First-principles data

B1 Ga1 In1 Sb3(100) surface (Imm2), 6.2 Å film by hybrid DFT (HSE06) (remark: doubtful) -> work function 4.7 eV
Ir1 Ni1 Y2(010) surface (Amm2), 7.7 Å film by MGGAC -> work function 3.3 eV
Ni2 Sn1 Y2(010) surface (Immm), 8.3 Å film by hybrid DFT (HSE06) -> work function 3.7 eV
Ge1 Ni6 Te2(100) surface (I4mm), 7.4 Å film by optPBE-vdW -> work function 4.7 eV